DFT results

According to DD-PBE0 on HSE06 geometries, the Lu_Hf–Nb_Hf center in baddeleyite-type hafnia (charge +1, spin 1/2, about C1 symmetry, nucleus: Nb with 7 O at 1.89 to 2.25 Å, part of the defect, 3.7 Å from the atom with the most spin) has a net spin on the atom (in its Voronoi cell) of -0.002 electrons. At the PBEsol on HSE06 geometries level, the Ti_Si–Hᵢ center in 4H-silicon carbide (4H polytype, charge 0, spin 1/2, on the quasi-cubic site of Si, about Cs symmetry, nucleus: Si with 4 C at 1.88 to 1.91 Å, 3.39 Å from the atom with the most spin) (remark: this charge is never the stable one) shows a net spin on the atom (in its Voronoi cell) of 0.023 electrons. At the r2SCAN on HSE06 geometries level, Hf on Zr's site next to Mg on Zr's site in monoclinic ZrO2 (P21/c) (charge -1, spin 1/2, about C1 symmetry, nucleus: O with 1 Hf at 2.05 Å and 2 Zr at 2.08 to 2.21 Å, 2.68 Å from the atom with the most spin) (remark: this charge is never the stable one) shows a net spin on the atom (in its Voronoi cell) of 0.071 electrons. At the PBEsol on HSE06 geometries level, Si on N's site next to Ti on Si's site in beta-Si3N4 (P63/m) (charge +3, spin 1, on the N site with 3 Si at a mean 1.74 Å, about Cs symmetry, nucleus: Si with 4 N at 1.70 to 1.79 Å, 3.13 Å from the atom with the most spin, mean of 2 alike) shows a net spin on the atom (in its Voronoi cell) of 0.005 electrons. According to r2SCAN on HSE06 geometries, Fe on C's site in C (Fd-3m) (charge +1, spin 1/2, about D2d symmetry, nucleus: C with 4 C at 1.54 to 1.55 Å, 2.96 Å from the atom with the most spin, mean of 12 alike) has a net spin on the atom (in its Voronoi cell) of -0.001 electrons. According to HSE06, In on Ga's site next to interstitial F in wurtzite GaN (P63mc) (charge 0, spin 1/2, about C1 symmetry, nucleus: In with 4 N at 2.12 to 2.14 Å, part of the defect, 3.44 Å from the atom with the most spin) (remark: this charge is never the stable one) has a net spin on the atom (in its Voronoi cell) of 0.000 electrons. At the r2SCAN on HSE06 geometries level, the Si_Hf–V_Hf center in zircon-type hafnium orthosilicate (charge -1, spin 1/2, about C1 symmetry, nucleus: Si with 4 O at 1.62 to 1.63 Å, 3.49 Å from the atom with the most spin) shows a net spin on the atom (in its Voronoi cell) of 0.000 electrons. At the DD-PBE0 on HSE06 geometries level, Ga_P in 3C-gallium(III) phosphide (charge -1, spin 1/2, about Cs symmetry, nucleus: P with 4 Ga at 2.35 to 2.41 Å, 3.78 Å from the atom with the most spin, mean of 2 alike) shows a net spin on the atom (in its Voronoi cell) of 0.044 electrons. At the DD-PBE0 on HSE06 geometries level, Mg on In's site next to P on In's site in zinc-blende InP (F-43m) (charge 0, spin 1/2, about C1 symmetry, nucleus: P with 3 P at 2.23 to 2.27 Å, part of the defect, 2.64 Å from the atom with the most spin) shows a net spin on the atom (in its Voronoi cell) of 0.165 electrons. At the HSE06 level, the C_O–La_Al center in alpha-aluminum oxide (charge +1, spin 1/2, about C1 symmetry, nucleus: La with 9 O at 2.16 to 2.99 Å and 1 C at 2.38 Å, part of the defect, 2.38 Å from the atom with the most spin) (remark: this charge is never the stable one) shows a net spin on the atom (in its Voronoi cell) of 0.013 electrons, a net p spin on the atom (in its PAW sphere) of 0.003 electrons, a net d spin on the atom (in its PAW sphere) of -0.001 electrons and a net f spin on the atom (in its PAW sphere) of 0.007 electrons. At the r2SCAN on HSE06 geometries level, the S_Si–Nᵢ center in diamond cubic silicon (Fd3̄m, #227) (charge 0, spin 1/2, about Cs symmetry, nucleus: Si with 4 Si at 2.35 to 2.36 Å, 3.87 Å from the atom with the most spin) (remark: the cell is far too small for this state) shows a net spin on the atom (in its Voronoi cell) of 0.010 electrons. At the DD-PBE0 on HSE06 geometries level, Fe_Y in bixbyite yttria (charge -2, spin 3/2, on the Y site with 6 O at a mean 2.28 Å, about C1 symmetry, nucleus: Fe with 3 O at 1.96 to 2.14 Å, part of the defect and with the most spin) shows a net spin on the atom (in its Voronoi cell) of 3.240 electrons.